formula; space group; case; functional; remark; shortest C–X distance (X in the first shell) [Å]; first-shell C bond distance (max.) [Å]; relative volume change [%]
CClF3; Cmc21; at a pressure of 6 GPa; HSE06+D3; doubtful: two programs disagree under rVV10; 1.330; 1.331; -26.89